Computed values

VB (vanadium monoboride) [Pnma, orthorhombic] | r2SCAN meta-GGA | elongation of the Wulff shape: 1.04 | flatness of the minimum-surface-energy crystal shape: 1.02 | percentage area of the main crystallographic form in the equilibrium habit: 26 % | area-weighted mean surface energy from the Wulff construction: 3.768 J/m2 | E_f of a 5 nm nanoparticle: -0.641 eV/atom | particle sphericity from the Wulff construction: 0.95